Relaxed structures from a DFT study of a Ga vacancy near the interface of pseudomorphic Al0.25Ga0.75N on GaN(0001)

They can include metastable forms and reference structures, such as a clean host or a free molecule. Learned potentials proposed many of the starting structures, and made any amorphous part.

A periodic cell (Al20Ga139N160, charge +2, net moment 1 μB), relaxed in HSE06:
319
Lattice="12.7344 0 0 0 11.0283 0 0 0 25.7721" pbc="T T T"
N 1.738 4.389 0.421
N 0.016 7.327 0.639
N 0.022 1.79 0.726
N 3.222 1.771 0.704
N 6.391 1.831 0.722
N 9.574 1.831 0.669
N 4.832 4.587 0.75
N 7.995 4.587 0.704
N 11.188 4.58 0.684
N 3.226 7.338 0.683
N 6.394 7.343 0.665
N 9.574 7.344 0.698
N 1.612 10.081 0.699
N 4.8 10.087 0.712
N 7.98 10.103 0.709
N 11.154 10.098 0.708
Ga 1.633 6.414 1.196
Ga 0.058 3.641 1.276
Ga 7.973 6.432 1.346
Ga 0.021 9.164 1.334
Ga 3.21 9.166 1.347
Ga 6.391 9.17 1.346
Ga 1.645 0.869 1.383
Ga 4.818 0.879 1.367
Ga 7.98 0.908 1.351
Ga 11.128 0.893 1.372
Ga 3.296 3.596 1.354
Ga 9.564 3.645 1.362
Ga 6.414 3.661 1.375
Ga 4.811 6.437 1.352
Ga 11.177 6.454 1.351
Ga 9.561 9.182 1.36
N 0.041 3.664 3.22
N 1.614 6.378 3.182
N 1.616 0.896 3.307
N 4.802 0.898 3.308
N 7.986 0.907 3.297
N 11.162 0.904 3.301
N 3.211 3.65 3.279
N 6.399 3.659 3.312
N 9.581 3.66 3.292
N 4.804 6.42 3.295
N 7.981 6.42 3.291
N 11.164 6.416 3.28
N 0.021 9.165 3.28
N 3.201 9.168 3.292
N 6.39 9.173 3.294
N 9.572 9.175 3.299
Ga 0.024 1.827 3.927
Ga 1.622 4.575 3.916
Ga 4.805 4.584 3.939
Ga 7.987 4.587 3.948
Ga 11.178 4.578 3.919
Ga 0.038 7.32 3.904
Ga 3.195 7.32 3.905
Ga 6.39 7.341 3.946
Ga 9.571 7.338 3.941
Ga 1.611 10.08 3.944
Ga 4.796 10.084 3.945
Ga 7.978 10.095 3.944
Ga 11.167 10.086 3.943
Ga 3.212 1.813 3.951
Ga 6.393 1.82 3.952
Ga 9.57 1.822 3.953
N 0.018 1.832 5.873
N 3.201 1.825 5.891
N 6.386 1.825 5.896
N 9.569 1.827 5.893
N 1.61 4.581 5.862
N 4.793 4.581 5.884
N 7.981 4.584 5.891
N 11.169 4.579 5.866
N 0.026 7.333 5.857
N 3.192 7.332 5.861
N 6.385 7.34 5.891
N 9.572 7.339 5.886
N 1.607 10.095 5.886
N 4.79 10.093 5.891
N 7.977 10.098 5.891
N 11.163 10.096 5.887
Ga 1.606 0.906 6.527
Ga 4.792 0.904 6.534
Ga 7.976 0.907 6.538
Ga 11.163 0.908 6.528
Ga 0.021 3.665 6.527
Ga 3.2 3.665 6.527
Ga 6.386 3.665 6.534
Ga 9.574 3.667 6.53
Ga 1.609 6.417 6.522
Ga 4.787 6.422 6.522
Ga 7.978 6.423 6.534
Ga 11.166 6.419 6.517
Ga 0.018 9.17 6.523
Ga 3.198 9.17 6.524
Ga 6.384 9.178 6.533
Ga 9.568 9.178 6.532
N 1.601 0.912 8.477
N 4.785 0.912 8.483
N 7.971 0.913 8.486
N 11.156 0.913 8.478
N 0.013 3.67 8.478
N 3.192 3.67 8.477
N 6.378 3.67 8.485
N 9.566 3.671 8.479
N 1.602 6.423 8.472
N 4.783 6.427 8.474
N 7.971 6.426 8.482
N 11.156 6.424 8.47
N 0.011 9.178 8.475
N 3.193 9.18 8.478
N 6.378 9.184 8.482
N 9.563 9.183 8.484
Ga 0.011 1.831 9.121
Ga 3.192 1.832 9.118
Ga 6.377 1.831 9.121
Ga 9.564 1.833 9.12
Ga 1.603 4.589 9.121
Ga 4.783 4.59 9.118
Ga 7.972 4.589 9.121
Ga 11.154 4.59 9.12
Ga 0.011 7.343 9.116
Ga 3.192 7.343 9.118
Ga 6.376 7.345 9.115
Ga 9.564 7.343 9.118
Ga 1.601 10.102 9.116
Ga 4.785 10.102 9.119
Ga 7.968 10.103 9.122
Ga 11.156 10.103 9.118
N 0.005 1.836 11.078
N 3.186 1.838 11.072
N 6.371 1.834 11.076
N 9.557 1.838 11.074
N 1.597 4.595 11.077
N 4.776 4.595 11.075
N 7.967 4.594 11.077
N 11.146 4.595 11.077
N 0.005 7.349 11.07
N 3.186 7.347 11.074
N 9.557 7.347 11.075
N 6.371 7.351 11.068
N 1.594 10.111 11.073
N 4.781 10.109 11.074
N 7.961 10.109 11.077
N 11.15 10.111 11.075
Ga 1.596 0.92 11.714
Ga 4.777 0.919 11.711
Ga 7.964 0.92 11.712
Ga 11.146 0.921 11.715
Ga 0.004 3.676 11.707
Ga 3.186 3.674 11.714
Ga 6.37 3.675 11.699
Ga 9.556 3.675 11.716
Ga 1.594 6.432 11.715
Ga 4.781 6.433 11.71
Ga 7.96 6.434 11.71
Ga 11.148 6.432 11.714
Ga 0.004 9.187 11.708
Ga 3.187 9.19 11.698
Ga 6.37 9.187 11.711
Ga 9.555 9.19 11.697
N 3.182 9.196 13.649
N 9.548 9.196 13.648
N 1.617 0.943 13.681
N 4.743 0.942 13.674
N 7.985 0.942 13.675
N 11.113 0.944 13.683
N 3.178 3.648 13.681
N 9.55 3.649 13.683
N 6.363 3.68 13.65
N 12.731 3.681 13.662
N 1.56 6.452 13.681
N 4.804 6.455 13.672
N 7.924 6.455 13.673
N 11.169 6.452 13.681
N 6.364 9.16 13.674
N 12.733 9.16 13.671
Al 3.182 1.843 14.272
Ga 6.362 1.846 14.287
Al 9.545 1.843 14.27
Ga 12.733 1.848 14.299
Ga 1.585 4.598 14.297
Ga 4.774 4.601 14.283
Ga 7.95 4.601 14.284
Ga 11.143 4.597 14.297
Ga 3.185 7.36 14.282
Al 6.362 7.358 14.272
Ga 9.544 7.36 14.28
Al 12.732 7.359 14.267
Ga 1.591 10.113 14.281
Ga 4.772 10.116 14.285
Ga 7.956 10.114 14.282
Ga 11.138 10.112 14.279
N 3.179 1.848 16.173
N 9.537 1.846 16.172
N 4.796 4.588 16.246
N 7.912 4.588 16.249
N 3.182 7.399 16.243
N 6.356 7.362 16.173
N 9.536 7.399 16.242
N 12.726 7.367 16.166
N 1.616 10.102 16.244
N 4.739 10.106 16.248
N 7.978 10.103 16.245
N 11.102 10.1 16.242
N 6.356 1.886 16.253
N 12.728 1.889 16.28
N 1.548 4.585 16.275
N 11.167 4.584 16.277
Ga 1.605 0.927 16.837
Ga 7.949 0.932 16.841
Ga 11.117 0.927 16.828
Ga 3.185 3.675 16.836
Al 6.35 3.688 16.846
Ga 9.525 3.675 16.829
Ga 4.774 6.444 16.847
Ga 7.938 6.449 16.84
Ga 1.58 6.462 16.827
Ga 11.137 6.462 16.824
Al 3.18 9.202 16.835
Ga 6.356 9.192 16.841
Al 9.537 9.203 16.832
Ga 12.726 9.198 16.834
Ga 4.76 0.934 16.85
Al 12.726 3.689 16.877
N 3.179 9.208 18.731
N 9.531 9.21 18.733
N 1.631 0.944 18.812
N 11.084 0.943 18.799
N 4.724 0.96 18.821
N 7.971 0.954 18.808
N 9.51 3.649 18.801
N 3.179 3.651 18.805
N 6.337 3.692 18.753
N 1.552 6.49 18.789
N 4.795 6.454 18.815
N 7.908 6.465 18.807
N 11.153 6.487 18.791
N 6.351 9.167 18.806
N 12.722 9.175 18.798
N 12.719 3.695 18.854
Ga 12.723 1.785 19.344
Ga 11.06 4.649 19.334
Al 9.526 1.848 19.398
Al 3.176 1.864 19.428
Ga 6.351 1.861 19.411
Ga 4.759 4.603 19.436
Ga 7.912 4.611 19.406
Ga 1.641 4.66 19.358
Ga 3.183 7.386 19.405
Al 6.348 7.368 19.404
Ga 9.521 7.387 19.394
Al 12.722 7.378 19.392
Ga 1.596 10.104 19.399
Ga 4.759 10.125 19.404
Ga 7.944 10.123 19.399
Ga 11.118 10.108 19.397
N 3.158 1.892 21.348
N 9.537 1.859 21.299
N 11.123 4.608 21.349
N 6.347 7.367 21.3
N 12.707 7.376 21.273
N 6.35 1.898 21.378
N 12.725 1.875 21.36
Al 12.713 3.706 21.363
N 1.545 4.63 21.353
N 4.735 4.576 21.43
N 7.886 4.592 21.378
N 3.179 7.412 21.35
N 9.527 7.411 21.361
N 1.613 10.103 21.364
N 4.732 10.122 21.366
N 7.974 10.114 21.363
N 11.096 10.116 21.363
Ga 11.114 0.94 21.949
Ga 9.509 3.682 21.942
Ga 11.135 6.479 21.931
Ga 1.599 0.921 21.955
Ga 4.756 0.946 21.976
Ga 7.945 0.94 21.966
Al 6.319 3.691 21.986
Ga 1.565 6.497 22.025
Ga 4.758 6.459 21.976
Ga 7.928 6.46 21.961
Al 3.183 9.203 21.965
Ga 6.351 9.201 21.962
Al 9.532 9.216 21.952
Ga 12.72 9.195 21.962
Ga 3.083 3.713 22.052
N 1.645 0.913 23.918
N 4.736 0.975 23.936
N 7.997 0.97 23.929
N 11.124 0.996 23.919
N 6.297 3.692 23.885
N 9.533 3.657 23.914
N 4.81 6.466 23.931
N 7.917 6.469 23.925
N 11.159 6.49 23.896
N 1.551 6.637 23.881
N 3.222 9.227 23.854
N 6.371 9.171 23.923
N 9.537 9.228 23.852
N 12.698 9.196 23.921
N 2.991 3.683 24.186
Ga 6.362 1.858 24.549
Ga 7.876 4.619 24.535
Al 0.03 7.367 24.507
Ga 3.16 7.359 24.491
Al 6.357 7.374 24.541
Ga 9.511 7.418 24.525
Ga 1.617 10.035 24.52
Ga 4.783 10.122 24.535
Ga 7.949 10.134 24.533
Ga 11.118 10.101 24.535
Ga 0.049 1.554 24.64
Al 3.178 1.785 24.605
Al 9.547 1.857 24.554
Ga 4.736 4.654 24.599
Ga 10.847 4.802 24.625
N 1.729 3.976 24.829

A periodic cell (Al20Ga139N160, charge +2, net moment 1 μB), relaxed in HSE06:
319
Lattice="12.7344 0 0 0 11.0283 0 0 0 25.7721" pbc="T T T"
N 0.017 1.848 0.703
N 3.165 1.85 0.657
N 6.363 1.847 0.704
N 9.556 1.846 0.66
N 4.727 4.593 0.699
N 7.959 4.598 0.695
N 11.201 4.594 0.696
N 6.359 7.35 0.657
N 0 7.351 0.66
N 3.184 7.35 0.701
N 9.56 7.351 0.7
N 1.594 10.106 0.703
N 4.773 10.118 0.698
N 7.961 10.112 0.7
N 11.139 10.118 0.7
Ga 4.788 0.914 1.343
Ga 7.964 0.921 1.334
Ga 11.117 0.915 1.348
Ga 6.378 3.673 1.346
Ga 9.547 3.669 1.331
Ga 7.955 6.446 1.331
Ga 4.777 6.453 1.346
Ga 11.151 6.452 1.345
Ga 3.192 9.206 1.349
Ga 6.37 9.188 1.331
Ga 9.546 9.192 1.345
Ga 12.725 9.205 1.338
Ga 1.599 0.9 1.361
Ga 3.247 3.612 1.401
Ga 12.682 3.625 1.409
Ga 1.585 6.584 1.379
N 1.594 0.918 3.295
N 4.77 0.926 3.286
N 7.962 0.927 3.283
N 11.145 0.926 3.288
N 0.006 3.674 3.312
N 3.181 3.673 3.305
N 6.363 3.683 3.285
N 9.557 3.681 3.276
N 1.59 6.434 3.29
N 4.778 6.435 3.288
N 7.958 6.438 3.28
N 11.145 6.434 3.287
N -0.001 9.189 3.286
N 3.185 9.19 3.293
N 6.367 9.192 3.282
N 9.552 9.194 3.29
Ga 6.37 1.841 3.937
Ga 9.549 1.843 3.94
Ga 7.961 4.603 3.932
Ga 3.2 7.36 3.949
Ga 6.374 7.359 3.938
Ga 9.546 7.358 3.936
Ga 1.592 10.101 3.945
Ga 4.781 10.11 3.938
Ga 7.958 10.114 3.933
Ga 11.139 10.11 3.94
Ga 0.001 1.82 3.959
Ga 3.184 1.821 3.962
Ga 1.593 4.602 3.953
Ga 4.79 4.608 3.952
Ga 11.13 4.607 3.95
Ga 12.719 7.361 3.952
N 0.002 1.839 5.892
N 3.184 1.84 5.894
N 6.367 1.841 5.88
N 9.552 1.842 5.882
N 1.593 4.599 5.886
N 4.776 4.597 5.887
N 7.96 4.597 5.877
N 11.144 4.597 5.886
N 0.001 7.354 5.888
N 3.184 7.353 5.886
N 6.368 7.354 5.882
N 9.552 7.354 5.881
N 1.592 10.111 5.887
N 4.776 10.112 5.883
N 7.959 10.112 5.88
N 11.144 10.112 5.883
Ga 1.592 0.917 6.542
Ga 4.781 0.92 6.536
Ga 7.959 0.92 6.53
Ga 11.139 0.92 6.536
Ga 0 3.679 6.539
Ga 3.185 3.679 6.539
Ga 6.371 3.677 6.534
Ga 9.549 3.678 6.534
Ga 1.593 6.437 6.539
Ga 4.779 6.437 6.536
Ga 7.96 6.435 6.53
Ga 11.14 6.437 6.536
Ga -0.001 9.195 6.536
Ga 3.186 9.194 6.536
Ga 6.37 9.193 6.53
Ga 9.549 9.193 6.531
N 1.592 0.92 8.483
N 4.777 0.921 8.48
N 7.959 0.921 8.476
N 11.143 0.921 8.48
N 0.001 3.678 8.483
N 3.184 3.679 8.481
N 6.368 3.678 8.48
N 9.551 3.679 8.478
N 1.593 6.435 8.481
N 4.776 6.435 8.479
N 7.96 6.434 8.476
N 11.142 6.435 8.479
N 0 9.192 8.48
N 3.185 9.192 8.482
N 6.368 9.193 8.477
N 9.551 9.192 8.479
Ga -0.001 1.838 9.126
Ga 3.185 1.84 9.123
Ga 6.369 1.839 9.124
Ga 9.55 1.84 9.121
Ga 1.594 4.598 9.127
Ga 4.777 4.598 9.125
Ga 7.961 4.599 9.124
Ga 11.141 4.598 9.125
Ga 0 7.354 9.123
Ga 3.185 7.353 9.125
Ga 6.37 7.355 9.12
Ga 9.55 7.354 9.123
Ga 1.591 10.111 9.126
Ga 4.779 10.112 9.124
Ga 7.959 10.112 9.122
Ga 11.143 10.112 9.124
N 0 1.837 11.076
N 3.185 1.84 11.07
N 6.369 1.838 11.075
N 9.551 1.84 11.069
N 1.595 4.598 11.076
N 4.775 4.598 11.075
N 7.962 4.599 11.074
N 11.14 4.598 11.075
N 0 7.354 11.069
N 3.185 7.351 11.075
N 6.369 7.354 11.068
N 9.55 7.351 11.073
N 1.59 10.112 11.075
N 4.78 10.113 11.074
N 7.957 10.113 11.074
N 11.144 10.113 11.074
Ga 1.594 0.922 11.714
Ga 4.776 0.922 11.715
Ga 7.962 0.922 11.716
Ga 11.139 0.922 11.715
Ga 0 3.678 11.704
Ga 3.185 3.676 11.715
Ga 6.369 3.678 11.704
Ga 9.55 3.675 11.716
Ga 1.59 6.437 11.715
Ga 4.78 6.436 11.714
Ga 7.958 6.436 11.716
Ga 11.143 6.436 11.714
Ga -0.001 9.19 11.713
Ga 3.185 9.193 11.702
Ga 6.369 9.189 11.715
Ga 9.55 9.192 11.703
N 3.185 9.193 13.647
N 1.622 0.938 13.672
N 4.748 0.938 13.674
N 7.989 0.938 13.676
N 11.111 0.938 13.674
N 3.185 3.643 13.674
N 9.55 3.643 13.675
N -0.001 3.678 13.651
N 6.369 3.678 13.651
N 1.562 6.453 13.673
N 4.808 6.452 13.672
N 7.93 6.451 13.676
N 11.171 6.452 13.672
N -0.001 9.158 13.671
N 6.369 9.156 13.674
N 9.55 9.191 13.65
Ga -0.001 1.84 14.284
Al 3.185 1.838 14.271
Ga 6.369 1.842 14.289
Al 9.55 1.841 14.276
Ga 1.591 4.596 14.284
Ga 4.78 4.596 14.286
Ga 7.958 4.596 14.291
Ga 11.142 4.596 14.286
Ga 3.187 7.356 14.281
Al 6.369 7.353 14.275
Ga 9.55 7.355 14.289
Al 12.732 7.355 14.268
Ga 1.594 10.108 14.282
Ga 4.776 10.11 14.285
Ga 7.961 10.11 14.289
Ga 11.14 10.11 14.285
N 3.185 1.837 16.168
N 9.55 1.842 16.175
N -0.001 1.872 16.244
N 6.369 1.877 16.25
N 1.562 4.58 16.245
N 4.809 4.579 16.246
N 11.171 4.579 16.246
N 3.19 7.39 16.238
N 6.369 7.352 16.174
N 9.55 7.387 16.25
N 12.728 7.355 16.163
N 1.622 10.09 16.24
N 4.748 10.094 16.244
N 7.989 10.094 16.249
N 11.11 10.093 16.244
N 7.929 4.578 16.253
Ga 1.599 0.919 16.83
Ga 4.772 0.923 16.838
Ga 7.966 0.924 16.843
Ga 11.133 0.923 16.838
Ga 3.187 3.667 16.829
Al 6.368 3.678 16.844
Ga 9.551 3.671 16.847
Al 12.731 3.676 16.828
Ga 1.585 6.449 16.82
Ga 4.784 6.438 16.841
Ga 7.952 6.438 16.847
Ga 11.149 6.437 16.841
Al 3.186 9.192 16.832
Ga 6.368 9.183 16.843
Al 9.55 9.191 16.84
Ga 12.732 9.184 16.835
N 6.365 3.68 18.749
N 12.732 3.674 18.729
N 3.187 9.194 18.728
N 9.55 9.189 18.739
N 1.624 0.931 18.796
N 4.746 0.938 18.803
N 7.991 0.94 18.81
N 11.107 0.938 18.805
N 3.185 3.636 18.797
N 9.553 3.643 18.82
N 4.808 6.447 18.808
N 11.175 6.446 18.809
N 1.559 6.473 18.773
N 7.927 6.45 18.814
N 6.367 9.152 18.808
N 12.73 9.156 18.797
Ga 1.587 4.621 19.332
Ga 0.003 1.837 19.373
Al 3.182 1.83 19.376
Ga 6.368 1.845 19.399
Al 9.55 1.839 19.4
Ga 4.776 4.591 19.396
Ga 7.952 4.593 19.409
Ga 11.155 4.591 19.4
Al 0.001 7.357 19.39
Ga 3.183 7.365 19.392
Al 6.366 7.352 19.401
Ga 9.552 7.359 19.4
Ga 1.598 10.096 19.388
Ga 4.769 10.105 19.395
Ga 7.965 10.106 19.398
Ga 11.136 10.104 19.395
N 3.172 1.829 21.282
N 9.552 1.843 21.301
N 1.561 4.628 21.279
N 6.364 7.348 21.301
N 3.191 7.397 21.346
N 12.729 7.358 21.277
N 0.012 1.868 21.355
N 6.365 1.88 21.371
N 4.771 4.562 21.398
N 7.925 4.571 21.387
N 11.213 4.559 21.404
N 9.556 7.384 21.371
N 1.623 10.077 21.357
N 4.743 10.099 21.365
N 7.991 10.093 21.367
N 11.11 10.097 21.365
Ga 3.104 3.668 21.845
Ga 1.598 0.894 21.933
Ga 4.766 0.928 21.943
Ga 11.137 0.926 21.936
Al 0.085 3.673 21.851
Ga 4.766 6.445 21.948
Ga 11.167 6.443 21.948
Ga 7.965 0.925 21.956
Al 6.351 3.676 21.965
Ga 9.565 3.669 21.958
Ga 7.952 6.442 21.958
Ga 1.585 6.464 21.998
Al 3.187 9.186 21.957
Ga 6.365 9.185 21.953
Al 9.551 9.192 21.956
Ga 12.73 9.174 21.956
N 0.424 3.693 23.812
N 1.62 0.885 23.914
N 4.718 0.985 23.919
N 7.994 0.962 23.925
N 11.122 0.976 23.915
N 2.753 3.634 23.876
N 6.312 3.692 23.876
N 9.612 3.656 23.934
N 4.792 6.455 23.92
N 7.924 6.461 23.925
N 11.197 6.451 23.919
N 1.555 6.562 23.888
N 3.205 9.207 23.858
N 6.364 9.165 23.921
N 9.549 9.199 23.859
N 12.707 9.167 23.924
N 1.572 3.978 24.42
Al 3.137 1.755 24.549
Ga 6.362 1.852 24.524
Al 9.556 1.854 24.534
Ga 7.959 4.611 24.514
Ga 11.194 4.644 24.538
Ga 4.759 4.655 24.545
Al 0.037 7.349 24.508
Ga 3.138 7.345 24.494
Al 6.362 7.364 24.527
Ga 9.555 7.362 24.516
Ga 1.596 10.046 24.512
Ga 4.77 10.116 24.512
Ga 7.961 10.117 24.518
Ga 11.131 10.106 24.515
Ga 0.029 1.711 24.552

A periodic cell (Al20Ga139N160, charge +1), relaxed in HSE06:
319
Lattice="12.7344 0 0 0 11.0283 0 0 0 25.7721" pbc="T T T"
N -0.001 1.83 0.718
N 3.183 1.824 0.674
N 6.367 1.841 0.71
N 9.55 1.841 0.665
N 4.786 4.598 0.716
N 7.957 4.596 0.709
N 11.136 4.6 0.718
N 3.191 7.36 0.716
N 6.366 7.351 0.666
N 9.549 7.354 0.711
N 12.722 7.358 0.674
N 1.592 10.106 0.712
N 4.777 10.106 0.71
N 7.96 10.109 0.709
N 11.135 10.108 0.71
N 1.594 4.596 0.958
Ga 4.783 0.912 1.347
Ga 7.963 0.92 1.339
Ga 11.125 0.915 1.346
Ga 9.539 3.667 1.346
Ga 7.952 6.437 1.343
Ga 6.371 9.183 1.342
Ga 12.727 9.198 1.349
Ga 1.595 0.914 1.357
Ga 3.235 3.639 1.351
Ga 12.685 3.648 1.365
Ga 6.378 3.673 1.358
Ga 4.786 6.439 1.356
Ga 11.137 6.44 1.357
Ga 1.585 6.496 1.351
Ga 3.188 9.201 1.359
Ga 9.545 9.19 1.355
N 1.592 0.918 3.302
N 4.774 0.918 3.296
N 7.96 0.92 3.293
N 11.138 0.919 3.296
N 3.19 3.669 3.301
N 6.368 3.676 3.303
N 9.549 3.674 3.296
N 12.727 3.672 3.31
N 1.588 6.443 3.302
N 4.777 6.434 3.301
N 7.956 6.434 3.295
N 11.142 6.435 3.302
N 3.183 9.191 3.304
N 6.367 9.187 3.295
N 9.549 9.19 3.303
N 12.732 9.19 3.297
Ga 3.185 1.831 3.949
Ga 6.369 1.836 3.94
Ga 9.548 1.838 3.943
Ga 12.731 1.83 3.946
Ga 1.592 4.596 3.936
Ga 4.78 4.597 3.946
Ga 7.959 4.597 3.941
Ga 11.134 4.597 3.946
Ga 3.188 7.355 3.946
Ga 6.369 7.354 3.945
Ga 9.546 7.353 3.942
Ga 12.728 7.356 3.949
Ga 1.59 10.107 3.944
Ga 4.779 10.108 3.941
Ga 7.957 10.111 3.938
Ga 11.139 10.11 3.942
N -0.001 1.837 5.893
N 3.183 1.837 5.895
N 6.366 1.838 5.89
N 9.55 1.838 5.892
N 1.591 4.595 5.886
N 4.775 4.595 5.893
N 7.958 4.595 5.891
N 11.141 4.595 5.893
N 3.183 7.352 5.893
N 6.367 7.352 5.893
N 9.549 7.352 5.892
N 12.733 7.353 5.895
N 1.591 10.108 5.893
N 4.775 10.109 5.891
N 7.958 10.11 5.889
N 11.142 10.109 5.891
Ga 1.59 0.918 6.534
Ga 4.776 0.918 6.533
Ga 7.957 0.918 6.532
Ga 11.14 0.918 6.533
Ga -0.001 3.676 6.532
Ga 3.182 3.676 6.532
Ga 6.367 3.675 6.533
Ga 9.549 3.676 6.533
Ga 1.591 6.433 6.532
Ga 4.775 6.433 6.534
Ga 7.958 6.433 6.533
Ga 11.14 6.433 6.534
Ga 3.183 9.191 6.534
Ga 6.367 9.191 6.532
Ga 9.549 9.191 6.532
Ga 12.732 9.191 6.534
N 1.59 0.919 8.484
N 4.774 0.919 8.483
N 7.957 0.919 8.482
N 11.141 0.919 8.484
N -0.001 3.676 8.485
N 3.182 3.676 8.482
N 6.366 3.676 8.486
N 9.55 3.676 8.484
N 1.591 6.432 8.482
N 4.774 6.433 8.484
N 7.958 6.433 8.484
N 11.141 6.433 8.484
N 3.182 9.19 8.486
N 6.366 9.19 8.483
N 9.549 9.19 8.485
N 12.733 9.19 8.484
Ga 3.183 1.838 9.12
Ga 6.366 1.836 9.122
Ga 9.549 1.838 9.12
Ga 12.733 1.837 9.122
Ga 1.592 4.595 9.123
Ga 4.773 4.595 9.122
Ga 7.959 4.596 9.123
Ga 11.14 4.595 9.122
Ga -0.001 7.352 9.12
Ga 3.182 7.35 9.122
Ga 6.366 7.352 9.12
Ga 9.549 7.351 9.122
Ga 1.589 10.11 9.123
Ga 4.776 10.11 9.123
Ga 7.957 10.11 9.122
Ga 11.142 10.11 9.123
N -0.001 1.835 11.077
N 3.182 1.838 11.071
N 6.366 1.835 11.076
N 9.55 1.838 11.071
N 1.593 4.596 11.077
N 4.772 4.596 11.076
N 7.96 4.596 11.076
N 11.139 4.596 11.076
N 3.182 7.349 11.077
N 9.55 7.349 11.076
N -0.001 7.352 11.071
N 6.366 7.352 11.071
N 1.588 10.111 11.077
N 4.777 10.11 11.076
N 7.955 10.11 11.076
N 11.144 10.11 11.076
Ga 1.593 0.92 11.714
Ga 4.772 0.92 11.713
Ga 7.96 0.92 11.713
Ga 11.139 0.92 11.713
Ga 3.182 3.674 11.714
Ga 6.366 3.676 11.702
Ga 9.55 3.674 11.713
Ga 12.733 3.676 11.703
Ga 1.589 6.434 11.714
Ga 4.776 6.434 11.713
Ga 7.956 6.434 11.713
Ga 11.143 6.434 11.714
Ga 3.183 9.19 11.702
Ga 6.366 9.188 11.713
Ga 9.549 9.19 11.702
Ga 12.733 9.188 11.713
N 6.365 3.676 13.65
N 3.182 9.19 13.65
N 9.549 9.19 13.649
N 1.621 0.936 13.674
N 4.744 0.936 13.674
N 7.987 0.936 13.673
N 11.111 0.936 13.674
N 3.182 3.641 13.675
N 9.549 3.641 13.674
N 12.733 3.676 13.651
N 1.56 6.45 13.675
N 4.804 6.45 13.674
N 7.927 6.45 13.672
N 11.171 6.45 13.674
N 6.366 9.155 13.673
N 12.733 9.155 13.673
Al 3.183 1.838 14.273
Ga 6.366 1.839 14.286
Al 9.549 1.837 14.272
Ga 12.733 1.839 14.286
Ga 1.589 4.594 14.287
Ga 4.776 4.594 14.286
Ga 7.956 4.594 14.285
Ga 11.142 4.594 14.286
Ga 3.182 7.354 14.286
Al 6.366 7.352 14.272
Ga 9.549 7.354 14.285
Al 12.733 7.352 14.273
Ga 1.592 10.107 14.284
Ga 4.773 10.108 14.286
Ga 7.959 10.108 14.286
Ga 11.139 10.108 14.285
N 3.183 1.838 16.17
N 9.548 1.837 16.168
N 6.367 1.872 16.244
N 12.732 1.873 16.246
N 1.56 4.577 16.248
N 4.804 4.577 16.245
N 7.927 4.578 16.243
N 11.171 4.577 16.246
N -0.001 7.352 16.17
N 3.182 7.387 16.245
N 6.367 7.353 16.168
N 9.548 7.388 16.243
N 1.621 10.091 16.242
N 4.744 10.091 16.244
N 7.988 10.092 16.245
N 11.11 10.091 16.244
Ga 1.598 0.921 16.837
Ga 4.769 0.922 16.84
Ga 7.964 0.922 16.843
Ga 11.132 0.922 16.839
Ga 3.183 3.667 16.84
Al 6.367 3.675 16.837
Ga 9.547 3.667 16.839
Al 12.732 3.675 16.838
Ga 1.583 6.438 16.84
Ga 4.783 6.438 16.838
Ga 7.95 6.437 16.841
Ga 11.146 6.438 16.837
Al 3.183 9.191 16.837
Ga 6.366 9.182 16.842
Al 9.548 9.19 16.839
Ga 12.732 9.184 16.84
N 6.368 3.674 18.732
N 12.733 3.675 18.739
N 3.183 9.192 18.732
N 9.548 9.19 18.734
N 1.623 0.933 18.798
N 4.744 0.936 18.801
N 7.99 0.938 18.804
N 11.105 0.936 18.8
N 3.183 3.638 18.807
N 9.546 3.637 18.8
N 1.558 6.452 18.807
N 4.81 6.453 18.799
N 7.925 6.451 18.803
N 11.17 6.454 18.797
N 6.367 9.153 18.803
N 12.732 9.155 18.801
Al 3.183 1.83 19.392
Ga 6.367 1.845 19.401
Al 9.548 1.838 19.4
Ga 12.732 1.835 19.387
Ga 1.585 4.591 19.387
Ga 4.787 4.594 19.39
Ga 7.951 4.592 19.399
Ga 11.139 4.596 19.387
Ga 3.189 7.363 19.39
Al 6.368 7.353 19.399
Ga 9.547 7.361 19.4
Al 12.727 7.355 19.391
Ga 1.597 10.103 19.399
Ga 4.769 10.105 19.399
Ga 7.964 10.106 19.401
Ga 11.132 10.105 19.399
N 3.181 1.829 21.285
N 9.551 1.84 21.295
N 0.001 1.865 21.349
N 11.167 4.583 21.349
N 6.367 7.353 21.294
N 12.725 7.353 21.284
N 6.365 1.876 21.365
N 1.56 4.576 21.382
N 4.811 4.581 21.354
N 7.925 4.577 21.363
N 3.189 7.389 21.354
N 9.548 7.39 21.364
N 1.622 10.086 21.366
N 4.742 10.088 21.363
N 7.99 10.093 21.364
N 11.107 10.09 21.363
Ga 3.187 3.664 21.915
Al 12.724 3.67 21.9
Ga 1.583 6.441 21.915
Ga 1.598 0.918 21.957
Ga 4.769 0.919 21.958
Ga 7.965 0.924 21.963
Ga 11.132 0.922 21.958
Al 6.367 3.676 21.96
Ga 9.547 3.669 21.958
Ga 4.785 6.438 21.954
Ga 7.95 6.437 21.96
Ga 11.144 6.439 21.956
Al 3.184 9.189 21.961
Ga 6.368 9.182 21.961
Al 9.547 9.191 21.963
Ga 12.728 9.183 21.958
N 3.403 3.504 23.849
N 12.527 3.557 23.787
N 1.552 6.709 23.849
N 1.625 0.927 23.925
N 4.753 0.925 23.922
N 7.995 0.941 23.925
N 11.102 0.936 23.922
N 9.544 3.64 23.922
N 6.376 3.675 23.86
N 4.817 6.457 23.923
N 7.923 6.452 23.923
N 11.165 6.458 23.925
N 6.372 9.148 23.923
N 3.189 9.197 23.862
N 9.545 9.191 23.861
N 12.721 9.165 23.923
Ga 6.372 1.841 24.529
Al 9.548 1.841 24.538
Ga 7.955 4.598 24.53
Al 6.378 7.357 24.539
Ga 9.534 7.365 24.53
Ga 1.593 10.092 24.531
Ga 4.787 10.099 24.53
Ga 7.962 10.111 24.528
Ga 11.12 10.111 24.53
Ga 0.005 1.789 24.553
Al 3.188 1.763 24.564
Ga 4.826 4.624 24.551
Ga 11.104 4.627 24.554
Ga 3.235 7.378 24.551
Al 12.669 7.39 24.564
